Computed values

[r²SCAN] Rb2ZnH4 (space group Pnma), (001) surface: surface energy = 0.21 J/m²
[r²SCAN] KNbO2(0001) slab (space group P6_3/mmc, hexagonal) (remark: may be polar): surface energy = 1.99 J/m²
[r²SCAN] Cd23PtSe24(111) slab (space group C2/m, monoclinic): surface energy = 0.40 J/m²
[r²SCAN] Ac2NTe(103) slab (space group P4/nmm, tetragonal): surface energy = 0.49 J/m²
[r2SCAN+rVV10] Tl3VO4(11-20) slab (space group P6_3, hexagonal): surface energy = 0.29 J/m²
[r²SCAN] PbHfO4 (space group P2/c), (110) surface: surface energy = 1.21 J/m²
[r²SCAN] Sr29La2O32(100) slab (space group I4/mmm, tetragonal): surface energy = 0.62 J/m²
[r²SCAN] Zr4Ru7As6(110) slab (space group Im-3m, cubic): surface energy = 1.83 J/m²